DFT results

Crystal	Symmetry	Case	Theory	Remark	Result
HfO2	Pca21	interstitial Ni	r²SCAN with HSE06 band edges	a lower state may be missing; less sure for a partly filled d or f shell; an unsure finite-size correction; the carriers may be the host's own; a charge may not be stable; the host's gap may be too narrow	(+4/+3) level relative to the valence band maximum 0.68 eV; (+4/+3) level's depth below the conduction band minimum 5.41 eV
polar orthorhombic ZrO2	-	substitutional Cr on the Zr site	DFT (r2SCAN)	-	number of unpaired electrons per defect of charge +2 0.0; number of unpaired electrons per defect of charge +1 1; number of unpaired electrons per defect of charge 0 2; number of unpaired electrons per defect of charge -1 3; number of unpaired electrons per defect of charge -2 4; μ_Cr in the PAW sphere at defect charge state q = +1 1.11 Bohr magnetons
hydrogen-covered Si(001)-(2×1) surface, apart from the reaction site, with one phosphorus atom directly underneath that site	-	reaction Ge2H6(g) → GeH3* + GeH3* (dissociative adsorption) at the two atoms of one dimer (bare Si and bare Si), 2.36 nm² cell	r²SCAN+rVV10	this method missed its lab check on barriers; a lower path may exist	energy barrier measured from the adsorbed state 0.63 eV; relative energy of the transition state (zero = separated reactants) 0.21 eV; reverse barrier height E_b,rev 1.91 eV; overall energy barrier (largest rise from any state to a later one) 0.63 eV
an isolated pair of neutral S and Cl atoms	-	lowest electronic state found, spin-unrestricted	scalar-relativistic r²SCAN	-	expectation value of the S² operator with the atoms 0.15 Å apart 0.76; expectation value of the S² operator with the atoms 0.2 Å apart 0.75; expectation value of the S² operator with the atoms 0.25 Å apart 0.75; expectation value of the S² operator with the atoms 0.3 Å apart 0.75; expectation value of the S² operator with the atoms 0.35 Å apart 0.75; expectation value of the S² operator with the atoms 0.4 Å apart 0.75